Computed values

crystal & space group & system & functional & remark & result & measured \\
\hline
Fe2 Mg1 & Fd$\bar{3}$m, no. 227 & $\mathrm{Pb_{Mg}}$ center, 1 in every 8 substituted & DFT-PBEsol & - & cell length a 6.816 Å; mean dopant–neighbour distance over the 16 closest atoms 2.882 Å; change in average atomic volume 2.599 % & - \\
Zr2InAl & I-4m2 & - & DFT-r2SCAN & - & cell length a 4.168 Å; unit-cell parameter c 9.716 Å; density 6.380 g/cc; mean nearest-neighbor separation 2.947 Å; minimum interatomic distance 2.947 Å & - \\
MgY6Ru5 & Immm & (001) surface, 14.4 Å film & DFT-HSE06 & - & calculated band-gap energy 0.0 eV & - \\
Br1 F2 Na1 Sn1 & P2$_1$/m, no. 11 & - & DFT-PBEsol & - & minimum interatomic distance 2.102 Å & - \\
Ni2GeO4 & Fd-3m & B substituting for Ge, 1 in 4 & DFT-HSE06 & doubtful: the moment doesn't fit the electron count, so bands are partly filled on this k-mesh & calculated widest DOS gap near the Fermi level E$_F$ 3.662 eV; calculated gap between the highest occupied and lowest unoccupied levels 0.000 eV; cell spin magnetic moment 15.5 μB; maximum atom-resolved spin moment 1.685 μB & - \\
americium(III) chloride & P6$_3$/m, no. 176 & - & HSE06+SOC & - & magnetization M 1.3 Bohr magnetons per atom & - \\
Al1 As2 Ga5 P4 & Cm, no. 8 & - & PET-OMat-S (machine-learned potential) & without LO-TO splitting & highest phonon wavenumber at q = 0 (without LO–TO splitting) 414 cm-1 & - \\
La2AuGe & P21/m & neutral Ar interstitial, 32-atom cell, from the pure elements & DFT-r2SCAN & - & E$_f$ 3.4 eV & - \\
Ag1 La2 Ni2 (101) & P4/mbm, no. 127 & 8.5 Å slab & DFT-r2SCAN & - & mean nearest-neighbor separation 2.590 Å; slab thickness d between the centres of the outermost atoms 7.738 Å; minimum interatomic distance 2.304 Å & - \\
Cr1 Rh1 & Cmmm, no. 65 & - & DFT (LDA) & - & mean density of states in a window of roughly ±0.2 eV centred on E$_F$ 1.057 states/eV per atom; Fermi-surface average of v$_F$ 2.722 10⁵ m/s & - \\
Y2Zn2In & P4/mbm & neutral Zn-on-In antisite, 30-atom cell, from the pure elements & PET-MAD-S 1.6 (machine-learned potential) & - & E$_f$ 0.8 eV & - \\
ordered Mn$_2$Ga$_{0.5}$Al$_{2.5}$ (100) & C2/m, no. 12 & 11.8 Å slab & DFT-PBEsol & - & magnetization M 0.8 Bohr magnetons per atom & - \\
Ca2 O8 Ru3 (110) & C2/m, no. 12 & 9.9 Å slab & DFT-HSE06 & doubtful & valence band maximum below the vacuum level 5.2 eV & - \\
beta-aluminum titanate & Cmcm, no. 63 & $\mathrm{Ni_{Al}}$ center, doped with 25% nickel & PBEsol+SOC & - & cell spin magnetic moment 1 μB; maximum atom-resolved spin moment 0.720 μB; maximum on-site orbital magnetic moment (absolute value) 0.078 μB & - \\
ordered Sn$_{0.4}$Ge$_{0.2}$Si$_{0.4}$ (100) & C2/m, no. 12 & H-terminated 10.4 Å slab & DFT-HSE06 & - & valence band maximum below the vacuum level 4.3 eV & - \\
Cd1 Rb2 Sn1 Te4 (100) & I$\bar{4}$2m, no. 121 & 4.4 Å slab & DFT-r2SCAN & - & surface formation energy 0.2 J/m^2 & - \\
chalcopyrite copper aluminum ditelluride & - & $\mathrm{Li_{Cu}}$ center, 1 in every 8 substituted & RS-DDH & - & calculated widest DOS gap near the Fermi level E$_F$ 2.018 eV; calculated gap between the highest occupied and lowest unoccupied levels 2.018 eV & undoped CuAlTe2 (I-42d): band gap 2.06 eV (approximate) \\
As2 Ga6 P3 Sb1 & Pmm2, no. 25 & neutral $\mathrm{Vac_{Ga}}$ center (site 3 of 6), pure-element reservoirs, 24-atom supercell & DFT-r2SCAN & - & E$_f$ 4.2 eV & - \\
As2 F2 O1 Sr2 Ti2 (100) & I4/mmm, no. 139 & 6.0 Å slab & PET-OMat-S (machine-learned potential) & - & surface formation energy 0.9 J/m^2 & - \\
Hf1 Te1 & P$\bar{6}$m2, no. 187 & - & DFT-r2SCAN & - & mean density of states in a window of roughly ±0.4 eV centred on E$_F$ 0.181 states/eV per atom & - \\
Hf1 Ta1 & Pm$\bar{3}$m, no. 221 & - & DFT-HSE06 & - & calculated band-gap energy 0.0 eV & - \\
La2AuCu4Sn3 & C222 & - & DFT-r2SCAN & - & cell length a 6.344 Å; cell parameter along the b axis 19.12 Å; unit-cell parameter c 10.35 Å & - \\
Cu2 Hf1 S2 Se1 & P$\bar{1}$, no. 2 & $\mathrm{Br_{Se}}$ center, 1 in every 4 substituted & r2SCAN+SOC & doubtful: it includes the strain energy of another functional's geometry & ΔE$_{sub}$ 1.2 eV & - \\
Cu2 Ge1 Hg1 Se3 Te1 & Amm2, no. 38 & - & PET-OMat-S (machine-learned potential) & - & formation energy per atom -0.2 eV atom⁻¹ & - \\